Calculated properties

| formula | case | method | shortest O–Y bond length [Å] | maximum bond distance r_max(O–Y) [Å] |
|---|---|---|---|---|
| hydroxylated bixbyite Y2O3(111) substrate with 3.1 × 10¹⁴ bridging OH groups/cm² | surface O atom (bonded to 4 Y; 1.8 Å below the surface's top heavy atom; one of 12 alike) | r2SCAN+rVV10 | 2.23 | 2.34 |